Simulation summary

formula & symmetry & case & functional & remark & theoretical VBM–CBM gap [eV] & experiment \\
\hline
Fe$_{6}$TiGe$_{4}$Si$_{2}$ & #191 & +3% uniaxial strain along [1-100], other dimensions held & HSE06 & - & 0.0 & - \\
SiGe & #51 & - & HSE06 & - & 1.0 & Si0.5Ge0.5 (alloy, amorphous): optical gap 1.45 eV (film, hydrogenated a-Si,Ge:H, about 50 at.% Ge, glow discharge, Tauc plot) \\
AlGa$_{4}$InP$_{6}$ & #25 & +3% uniaxial strain along [001] & B3PW91 & - & 2.5 & - \\
vanadium ditelluride & #164 & - & HSE06 & - & 0.0 & - \\
CsLuCdS3 & Cmcm & - & HSE06@PBE & - & 3.7 & - \\
NiAg$_{2}$W$_{3}$ & #123 & - & HSE03 & - & 0.0 & - \\
manganese distannide & #140 & +0.8% uniaxial strain along [001] & SCAN & - & 0.0 & - \\
Al$_{4}$CoLa & #63 & - & LDA & - & 0.0 & - \\
hexagonal close-packed titanium & - & +2.25% shear strain between [0001] and [11-20] & HSE06 & - & 0.0 & unstrained Ti (P63/mmc): band gap 0 eV (a metal, no gap) \\
Ga$_{6}$TeSe$_{2}$S$_{3}$ & #156 & +1% uniaxial strain along [1-100] & HSE06+D3 & - & 0.8 & - \\
Ca$_{2}$LiNaBr$_{6}$ & #146 & - & HSE06 & - & 5.8 & - \\
C20H10N4S2 & P-1 & at 2 GPa & LDA & - & 0.4 & - \\
Al$_{2}$InN$_{3}$ & #38 & - & DD-RSH-CAM & - & 3.1 & - \\
KPH & P1 & - & PBEsol & - & 1.8 & - \\
OsK$_{3}$S$_{4}$ & #139 & on the lattice of Rb3OsS4 & HSE06 & doubtful & 0.2 & - \\
Cd$_{4}$SSe$_{2}$Te & #25 & at 2 GPa & WC & - & 0.4 & - \\